RPBE run on a single Ni adatom on Cu(100) under 1.5% of biaxial tension (remark: not checked against measurements) finished: hopping diffusion barrier in the easiest direction = 0.774 eV, barrier for exchange with a surface atom = 0.517 eV
DFT (PBEsol) run on a single Ru adatom on Pt(111) under 3% of biaxial tension (remark: not checked against measurements) finished: hopping diffusion barrier in the easiest direction = 0.515 eV, barrier for exchange with a surface atom = 0.669 eV
r²SCAN+rVV10 run on single Mo adatom on Ti(0001) with both in-plane lattice constants reduced by 1.5% (remark: not checked against measurements; functionals disagree on its spin) finished: hopping diffusion barrier in the easiest direction = 0.033 eV
DFT (PBEsol) run on individual Na adatom on monolayer graphene (remark: the same calculation in r2SCAN+rVV10 missed its lab check on barriers) finished: hopping diffusion barrier in the easiest direction = 0.102 eV
RPBE run on individual Ni adatom on Au(111) at +3% (tensile) in-plane biaxial strain (remark: not checked against measurements; functionals disagree on its spin) finished: hopping diffusion barrier in the easiest direction = 0.110 eV, barrier for exchange with a surface atom = 0.097 eV
r²SCAN+rVV10 run on lone chlorine adatom on monolayer MoTe2 (remark: this method missed its lab check on barriers) finished: hopping diffusion barrier in the easiest direction = 0.118 eV
DFT (PBEsol) run on single Sb adatom on the W(100) surface (remark: the same calculation in r2SCAN+rVV10 missed its lab check on barriers) finished: hopping diffusion barrier in the easiest direction = 1.236 eV, hopping diffusion barrier in the second easiest direction = 1.465 eV
HSE06//r²SCAN+rVV10 run on one hydrogen atom adsorbed on a 1T-phase PtS2 monolayer (remark: the same calculation in r2SCAN+rVV10 missed its lab check on barriers) finished: hopping diffusion barrier in the easiest direction = 0.931 eV
r²SCAN+rVV10 run on adsorbed Mg monomer on clean TaN(100) (cubic, distorted) (remark: this method missed its lab check on barriers; the slab's magnetism may be an artefact; a soft, vacancy-free slab, unlike the real crystal) finished: hopping diffusion barrier in the easiest direction = 0.379 eV, hopping diffusion barrier in the second easiest direction = 0.460 eV
r²SCAN+rVV10 run on single Zr adatom on clean NiSi(010) (Pnma setting with b as the shortest axis) (remark: this method missed its lab check on barriers; the adatom is metastable, as it's lower once it enters or rearranges the surface; it may sink or react before it hops; the thin slab distorts; the surface is metastable, as it has a lower form) finished: hopping diffusion barrier in the easiest direction = 1.790 eV
rev-vdW-DF2 run on lone gallium adatom on monolayer MoS2 (remark: the same calculation in r2SCAN+rVV10 missed its lab check on barriers; the program warned about an electronic state) finished: hopping diffusion barrier in the easiest direction = 0.109 eV
r²SCAN+rVV10 run on single Mo adatom on Al(111) with Ti in a quarter of its top layer (remark: not checked against measurements; the added element's arrangement is assumed) finished: hopping diffusion barrier in the easiest direction = 0.385 eV
r²SCAN+rVV10 run on single Cl adatom on the Mo(211) surface (remark: this method missed its lab check on barriers; the slab's magnetism may be an artefact) finished: hopping diffusion barrier in the easiest direction = 0.517 eV, hopping diffusion barrier in the second easiest direction = 0.690 eV
DFT (PBEsol) run on one zinc atom adsorbed on a 1T-phase ZrS2 monolayer (remark: the same calculation in r2SCAN+rVV10 missed its lab check on barriers) finished: hopping diffusion barrier in the easiest direction = 0.507 eV
RPBE run on single Ta adatom on Ni(111) with both in-plane lattice constants reduced by 1.5% (remark: not checked against measurements) finished: hopping diffusion barrier in the easiest direction = 0.090 eV
RPBE run on single C adatom on the Zr(0001) surface (remark: the same calculation in r2SCAN+rVV10 missed its lab check on barriers; the adatom is metastable, as it's lower once it enters or rearranges the surface; it may sink or react before it hops; the program warned about an electronic state; the slab's magnetism may be an artefact) finished: hopping diffusion barrier in the easiest direction = 0.733 eV